Computed values

Compound; Space group; Case; Functional; net spin magnetization integrated over the cell [μB]; Largest atomic spin magnetic moment [μB]
H4Pb2CuO4Cl2; P4mm; Se_Cl center (1-fold site), 1 in 4; r2SCAN; 3; 0.794